{"compound": "Si4O5N2 on (001)-oriented Si", "system": "Si atom (bonded to 2 N at 1.80 to 1.88 Å and 2 Si at 2.40 to 2.51 Å; 1.6 Å from the defect's centre; 1.5 Å into the amorphous Si4O5N2 from the interface) at an N vacancy (charge 0; spin moment 1 μB; 1.6 Å into the amorphous Si4O5N2 from the interface) in a stack", "method": "PBEsol ΔSCF on HSE06 geometries", "remark": "atoms' shifts narrowly missed their lab check; one small model of the interface; the carrier is trapped on other atoms nearby; the frozen core made Si's shifts 12% too large in test molecules", "initial-state part of the Si 2p shift (relative to the same atom without the defect) [eV]": 0.07, "final-state (screening) part of the Si 2p shift (relative to the same atom without the defect) [eV]": -0.31}